Relaxed structures from a DFT study of the reaction H2S(g) → SH* + H* (dissociative adsorption) at neighbouring atoms of two dimers in one row (bare Si and bare Si) on clean Si(001)-2×1

They can include metastable forms and reference structures, such as a clean host or a free molecule. Learned potentials proposed many of the starting structures, and made any amorphous part.

A slab (H34SSi112), relaxed in r2SCAN+rVV10 with the first 64 atoms held:
147
Lattice="15.3748 0 0 0 15.3748 0 0 0 25" pbc="T T F"
H 1.922 0.789 6
H 5.766 0.789 6
H 9.609 0.789 6
H 13.453 0.789 6
H 1.922 3.055 6
H 5.766 3.055 6
H 9.609 3.055 6
H 13.453 3.055 6
H 1.922 4.633 6
H 5.766 4.633 6
H 9.609 4.633 6
H 13.453 4.633 6
H 1.922 6.899 6
H 5.766 6.899 6
H 9.609 6.899 6
H 13.453 6.899 6
H 1.922 8.476 6
H 5.766 8.476 6
H 9.609 8.476 6
H 13.453 8.476 6
H 1.922 10.742 6
H 5.766 10.742 6
H 9.609 10.742 6
H 13.453 10.742 6
H 1.922 12.32 6
H 5.766 12.32 6
H 9.609 12.32 6
H 13.453 12.32 6
H 1.922 14.586 6
H 5.766 14.586 6
H 9.609 14.586 6
H 13.453 14.586 6
Si 1.922 1.922 6.968
Si 5.766 1.922 6.968
Si 9.609 1.922 6.968
Si 13.453 1.922 6.968
Si 1.922 5.766 6.968
Si 5.766 5.766 6.968
Si 9.609 5.766 6.968
Si 13.453 5.766 6.968
Si 1.922 9.609 6.968
Si 5.766 9.609 6.968
Si 9.609 9.609 6.968
Si 13.453 9.609 6.968
Si 1.922 13.453 6.968
Si 5.766 13.453 6.968
Si 9.609 13.453 6.968
Si 13.453 13.453 6.968
Si 0 1.922 8.327
Si 3.844 1.922 8.327
Si 7.687 1.922 8.327
Si 11.531 1.922 8.327
Si 0 5.766 8.327
Si 3.844 5.766 8.327
Si 7.687 5.766 8.327
Si 11.531 5.766 8.327
Si 0 9.609 8.327
Si 3.844 9.609 8.327
Si 7.687 9.609 8.327
Si 11.531 9.609 8.327
Si 0 13.453 8.327
Si 3.844 13.453 8.327
Si 7.687 13.453 8.327
Si 11.531 13.453 8.327
Si 3.906 0 9.683
Si 7.67 -0.001 9.686
Si 15.354 0 9.686
Si 3.86 3.844 9.687
Si 7.629 3.844 9.685
Si 11.546 3.844 9.689
Si 15.307 3.845 9.685
Si 3.908 7.686 9.677
Si 7.675 7.687 9.683
Si 11.598 7.685 9.679
Si 15.355 7.687 9.685
Si 3.859 11.532 9.683
Si 7.63 11.532 9.68
Si 11.556 11.535 9.68
Si 15.31 11.531 9.683
Si 11.588 15.373 9.687
Si 1.95 0.001 10.94
Si 1.888 3.844 10.943
Si 1.953 7.688 10.933
Si 9.646 7.679 10.936
Si 1.89 11.532 10.941
Si 9.592 11.535 10.93
Si 9.581 3.848 10.953
Si 9.633 15.369 10.952
Si 5.794 0 11.142
Si 13.476 0 11.145
Si 5.74 3.842 11.14
Si 13.421 3.85 11.15
Si 5.793 7.683 11.131
Si 13.48 7.686 11.144
Si 5.738 11.536 11.132
Si 13.426 11.527 11.146
Si 9.63 9.614 12.233
Si 1.918 1.922 12.269
Si 9.603 1.919 12.272
Si 1.921 5.771 12.265
Si 9.604 5.767 12.279
Si 1.925 9.606 12.262
Si 9.597 13.442 12.278
Si 1.917 13.454 12.267
Si 5.766 1.921 12.55
Si 5.773 5.765 12.546
Si 5.769 9.611 12.524
Si 13.444 1.923 12.554
Si 13.438 5.773 12.565
Si 13.446 9.604 12.555
Si 5.764 13.451 12.55
Si 13.445 13.451 12.554
Si 7.826 9.694 13.708
Si 3.737 1.815 13.801
Si 11.414 1.824 13.807
Si 0.1 2.027 13.804
Si 7.789 2.026 13.809
Si 0.107 5.666 13.807
Si 7.804 5.679 13.79
Si 3.744 5.871 13.79
Si 11.408 5.897 13.828
Si 3.749 9.508 13.786
Si 11.415 9.482 13.806
Si 0.111 9.707 13.803
Si 0.102 13.347 13.803
Si 7.781 13.332 13.82
Si 3.735 13.565 13.8
Si 11.415 13.55 13.811
Si 0.984 0 14.543
Si 2.856 3.845 14.532
Si 10.53 3.861 14.533
Si 2.857 11.533 14.528
Si 10.539 11.51 14.527
Si 8.669 15.368 14.546
Si 1.004 7.687 14.561
Si 8.532 7.705 14.747
Si 8.308 3.856 15.245
Si 8.301 11.474 15.226
Si 3.21 0.002 15.26
Si 10.892 0 15.253
Si 0.633 3.845 15.254
Si 3.253 7.691 15.255
Si 10.883 7.701 15.316
Si 0.635 11.528 15.252
H 6.195 7.955 16.452
H 7.605 9.288 16.841
S 7.491 7.921 16.865

A slab (H34SSi112), relaxed in r2SCAN+rVV10 with the first 64 atoms held:
147
Lattice="15.3748 0 0 0 15.3748 0 0 0 25" pbc="T T F"
H 1.922 0.789 6
H 5.766 0.789 6
H 9.609 0.789 6
H 13.453 0.789 6
H 1.922 3.055 6
H 5.766 3.055 6
H 9.609 3.055 6
H 13.453 3.055 6
H 1.922 4.633 6
H 5.766 4.633 6
H 9.609 4.633 6
H 13.453 4.633 6
H 1.922 6.899 6
H 5.766 6.899 6
H 9.609 6.899 6
H 13.453 6.899 6
H 1.922 8.476 6
H 5.766 8.476 6
H 9.609 8.476 6
H 13.453 8.476 6
H 1.922 10.742 6
H 5.766 10.742 6
H 9.609 10.742 6
H 13.453 10.742 6
H 1.922 12.32 6
H 5.766 12.32 6
H 9.609 12.32 6
H 13.453 12.32 6
H 1.922 14.586 6
H 5.766 14.586 6
H 9.609 14.586 6
H 13.453 14.586 6
Si 1.922 1.922 6.968
Si 5.766 1.922 6.968
Si 9.609 1.922 6.968
Si 13.453 1.922 6.968
Si 1.922 5.766 6.968
Si 5.766 5.766 6.968
Si 9.609 5.766 6.968
Si 13.453 5.766 6.968
Si 1.922 9.609 6.968
Si 5.766 9.609 6.968
Si 9.609 9.609 6.968
Si 13.453 9.609 6.968
Si 1.922 13.453 6.968
Si 5.766 13.453 6.968
Si 9.609 13.453 6.968
Si 13.453 13.453 6.968
Si 0 1.922 8.327
Si 3.844 1.922 8.327
Si 7.687 1.922 8.327
Si 11.531 1.922 8.327
Si 0 5.766 8.327
Si 3.844 5.766 8.327
Si 7.687 5.766 8.327
Si 11.531 5.766 8.327
Si 0 9.609 8.327
Si 3.844 9.609 8.327
Si 7.687 9.609 8.327
Si 11.531 9.609 8.327
Si 0 13.453 8.327
Si 3.844 13.453 8.327
Si 7.687 13.453 8.327
Si 11.531 13.453 8.327
Si 3.879 0.001 9.695
Si 7.65 0.002 9.696
Si 11.566 0.003 9.681
Si 15.327 0 9.675
Si 3.888 3.841 9.67
Si 7.649 3.843 9.672
Si 11.579 3.837 9.683
Si 15.341 3.843 9.692
Si 3.878 7.69 9.69
Si 7.653 7.688 9.692
Si 11.578 7.691 9.67
Si 15.331 7.688 9.673
Si 3.891 11.53 9.677
Si 7.648 11.53 9.68
Si 11.56 11.53 9.7
Si 15.336 11.531 9.694
Si 1.901 -0.001 10.941
Si 1.941 3.844 10.939
Si 9.609 3.836 10.924
Si 1.905 7.688 10.94
Si 9.631 7.7 10.934
Si 1.939 11.531 10.939
Si 9.616 0.008 10.959
Si 9.59 11.52 10.962
Si 13.447 0 11.129
Si 5.765 3.84 11.116
Si 5.761 7.695 11.149
Si 13.454 7.69 11.123
Si 5.77 11.527 11.132
Si 5.765 0 11.161
Si 13.457 3.843 11.154
Si 13.449 11.529 11.16
Si 9.641 5.759 12.218
Si 1.918 1.923 12.266
Si 9.594 1.94 12.287
Si 1.927 5.766 12.266
Si 1.918 9.61 12.268
Si 9.592 9.599 12.296
Si 1.919 13.452 12.268
Si 9.601 13.454 12.276
Si 5.762 5.753 12.521
Si 13.456 5.779 12.54
Si 5.76 1.94 12.552
Si 13.45 1.911 12.551
Si 5.772 9.619 12.562
Si 13.441 9.594 12.553
Si 5.764 13.438 12.553
Si 13.446 13.466 12.553
Si 7.831 5.683 13.677
Si 0.104 1.81 13.803
Si 11.422 1.822 13.812
Si 3.732 2.036 13.801
Si 7.772 2.05 13.83
Si 3.747 5.655 13.797
Si 0.107 5.877 13.797
Si 11.431 5.901 13.787
Si 0.099 9.495 13.8
Si 11.418 9.476 13.817
Si 3.736 9.723 13.8
Si 7.797 9.677 13.826
Si 3.735 13.339 13.803
Si 7.787 13.34 13.813
Si 0.101 13.563 13.801
Si 11.416 13.558 13.805
Si 2.862 0 14.533
Si 8.653 0.006 14.548
Si 0.98 3.845 14.533
Si 10.572 3.873 14.518
Si 2.864 7.688 14.528
Si 0.975 11.528 14.534
Si 10.548 11.514 14.531
Si 8.543 7.645 14.776
Si 8.326 3.923 15.205
Si 8.33 11.517 15.248
Si 10.876 0.002 15.251
Si 3.207 3.847 15.261
Si 0.642 7.685 15.257
Si 10.902 7.672 15.303
Si 3.199 11.53 15.263
Si 0.64 15.373 15.259
H 7.777 5.745 16.625
S 7.529 7.13 16.832
H 8.603 7.281 17.635
